First-principles data

pristine Cu(100), surface Cu atom (bonded to 8 Cu, and to C of the adsorbate; 0.1 Å above the adsorbate-free surface's top heavy atom; one of 2 alike) beside reacted InMe3 (split into CH3In (on Cu) and 2 × CH3 (on Cu)), adsorbed at a surface density of 0.99 × 10¹⁴ per cm² by r²SCAN+rVV10 (remark: other products may be lower) -> shortest bond length Cu-Cu 2.43 Å, longest bond length Cu-Cu 2.57 Å, bond length Cu-C (to the adsorbate) 2.18 Å